Simulation summary

Within r²SCAN with semicore states, an O atom (bonded to 2 In, 1 Ga and 1 Zn at 2.02 to 2.16 Å) in amorphous InGaZnO4 (defect-free, melt-quenched sample 6) (remark: such values missed their lab check; a learned potential made the glass) is found to have a ¹⁷O quadrupolar coupling constant C_Q of -3.03 MHz.
Within LAK on r²SCAN geometries, 4H-SiC (P63mc) with Te on 6.25% of the Si sites (3.0×10²¹ cm⁻³) (periodic array of neutral dopants, site beside 4 C (quasi-cubic), at the undoped r2SCAN lattice, site symmetry m, no spin-orbit coupling) (remark: not checked against measurements; its carriers are neither clearly free nor bound; the conduction band edge is ill-defined) is found to have a shift of the lowest split CBM level upon doping of -1.776 eV, a lowest-sublevel spectral weight of the split conduction band minimum (CBM) of 14 %, a ΔE_C on doping, 2nd-lowest sublevel of the split edge of -0.223 eV, a spectral weight of the second-lowest level of the split conduction band edge of 32 %, a doping-induced conduction band edge shift ΔE_c for the third split level from the bottom of -0.078 eV and a spectral weight of the third-lowest level into which the conduction band edge splits of 17 %.
Within harmonic transition-state theory on RPBE//rev-vdW-DF2, the reaction CCCO* → C2* + CO* on Ru(10-15) is found to have a log10 k_f(200 °C) in s⁻¹ of 10.7, a log10 k_f(300 °C) in s⁻¹ of 11.2, a log10 k_f(400 °C) in s⁻¹ of 11.5 and a common logarithm of the rate constant of the back reaction in s⁻¹ per site, at 300 °C and unit coverages of 5.6.
CH3CH2CH2CH3(a) → CH3CH2CH2CH2(a) + H(a) on NiSi(111)-Ni/Si was studied in harmonic transition-state theory on r²SCAN+rVV10//rev-vdW-DF2 (remark: the same calculation in rev-vdW-DF2 missed its lab check on barriers), where its log10 k_f(200 °C) in s⁻¹ equals 0.4, its log10 k_f(300 °C) in s⁻¹ equals 2.4, its log10 k_f(400 °C) in s⁻¹ equals 3.7, its common logarithm of the rate constant of the back reaction in s⁻¹ per site, at 300 °C and unit coverages equals -6.5 and its reactive sticking coefficient at 300 °C (log10) equals -9.5.
The hafnium self-interstitial in baddeleyite-type HfO2 (charge +3, spin 1/2, about C1 symmetry, nucleus: O with 4 Hf at 2.03 to 2.29 Å, 4.29 Å from the atom with the most spin) was studied in HSE06, where its ¹⁷O HFC principal value A_ii (lowest in magnitude) equals 2.09 MHz, its intermediate-magnitude principal value of the ¹⁷O hyperfine tensor equals 2.51 MHz, its ¹⁷O A-tensor eigenvalue of largest magnitude equals -7.53 MHz and its core-polarisation term of the isotropic ¹⁷O HFCC equals 2.00 MHz.
Within harmonic transition-state theory on RPBE//rev-vdW-DF2, the reaction TaH3Cp2* + H* → TaH3(Cp)* + CpH* on Si-terminated TaSi2(10-12) (remark: a lower path, on which other bonds change too, may exist; only an estimate, as no saddle converged; further bonds break past the saddle) is found to have a 200 °C forward rate constant per site at unit coverages, log10(k/s⁻¹) of -7.7, a 300 °C forward rate constant per site at unit coverages, log10(k/s⁻¹) of -4.1 and a 400 °C forward rate constant per site at unit coverages, log10(k/s⁻¹) of -1.5.
Within r²SCAN-D4//ωB97X-D3(BJ), the gas-phase ion-pair dissociation e⁻ + ZrCl3I → ZrCl3⁺ + I⁻ + e⁻ (remark: not checked against measurements) is found to have a minimum energy thermochemically required for the reaction at 0 K of 8.21 eV.
Within HSE06 on r²SCAN+rVV10 geometries, the 180° polarization domain wall on (10-10) in wurtzite-structure Al0.750Yb0.250N (zigzag-type IDB*, one random solid-solution snapshot, N = 216 sites) (remark: not checked against measurements) is found to have a domain wall formation energy per unit area of 127 mJ/m² and an average activation energy per unit wall area for moving a flat domain wall by one step of 408 mJ/m².